We ran PET-OMat-S (machine-learned potential) on neutral antisite vanadium on the Fe sublattice (site 1 of 3) in V2Fe3Pt3 [Pmmm, orthorhombic] (32-atom supercell, elemental reference states) and found that its defect formation energy is 0.26 eV.